r²SCAN run on Rh3Ru5 (P2/m) finished: mean interatomic distance between ruthenium and its 12 nearest neighbouring atoms = 2.680 Å
r²SCAN run on Al2 Cu2 Pt1 Ru3 (Fmmm, orthorhombic) finished: mean interatomic distance between ruthenium and its 12 nearest neighbouring atoms = 2.704 Å